Computed values

amorphous Sb40Se48Te12
functional: r²SCAN+rVV10
remark: a learned potential made the glass
density: 5.347 g cm⁻³
Young's modulus: 19.5 GPa
average coordination number: 2.61
average bond distance: 2.704 angstrom
formation energy: -0.157 eV per atom

amorphous (Hf₀.₆₂Zr₀.₂Si₀.₁₈)O₂
functional: r²SCAN+rVV10
remark: a learned potential made the glass
density: 7.344 g cm⁻³
Young's modulus: 120 GPa
average coordination number of the cations: 5.94
average bond distance: 2.053 angstrom
formation energy: -3.57 eV per atom

amorphous germanium-antimony-selenium-sulfur (9 at.% Ge, 32 at.% Sb, 28 at.% Se and 31 at.% S)
functional: r²SCAN
remark: a learned potential made the glass
low-frequency dielectric constant: 17.2

melt-quenched amorphous Si0.89Mg0.06B0.05O0.978N0.625
functional: r²SCAN
remark: a learned potential made the glass
low-frequency dielectric constant: 6.56

amorphous germanium-tellurium-selenium (35 at.% Ge, 50 at.% Te and 15 at.% Se)
functional: r²SCAN with HSE06's shift
remark: a learned potential made the glass; this method failed a lab check: Tauc gap, between like materials
calculated optical band gap Eg from the Tauc plot: 0.580 eV

amorphous B₀.₆₃N₀.₃₇:H (27 at.% H, mass density 2.744 g cm⁻³)
functional: r²SCAN
remark: a learned potential made the glass
low-frequency dielectric constant: 8.95

amorphous Si₃₉.₈O₂₁.₁N₃₉.₁
functional: r²SCAN+rVV10
remark: a learned potential made the glass
density: 2.853 g cm⁻³
Young's modulus: 193 GPa
average coordination number of the cations: 4.03
average bond distance: 1.711 angstrom
formation energy: -1.63 eV per atom

amorphous germanium-arsenic-antimony-tellurium-selenium (18 at.% Ge, 27 at.% As, 10 at.% Sb, 36.9 at.% Te and 8.1 at.% Se)
functional: a learned potential
density: 5.195 g cm⁻³
number density n: 31.61 atoms/nm³
average coordination number: 2.854

amorphous Sn-In-Ga-W-O (cation ratio Sn:In:Ga:W = 31:30:22:17)
functional: r²SCAN+rVV10
remark: a learned potential made the glass
density: 6.419 g cm⁻³
Young's modulus: 97.3 GPa
average coordination number of the cations: 5.39
average bond distance: 2.024 angstrom
formation energy: -1.91 eV per atom

amorphous germanium-silicon-antimony-tellurium (22 at.% Ge, 20 at.% Si, 28 at.% Sb and 30 at.% Te)
functional: r²SCAN+rVV10
remark: a learned potential made the glass
density: 5.206 g cm⁻³
Young's modulus: 37.5 GPa
average coordination number: 3.17
average bond distance: 2.641 angstrom
formation energy: 0.104 eV per atom

amorphous Ti-doped Ta₂O₅ (12 cation % Ti)
functional: r²SCAN
remark: a learned potential made the glass
low-frequency dielectric constant: 21.1

amorphous Si₃₃.₂Ti₂.₇Mg₂.₃O₃₇.₇N₂₄.₁
functional: a learned potential
density: 2.696 g cm⁻³
number density n: 78.94 atoms/nm³
average coordination number of the cations: 4.084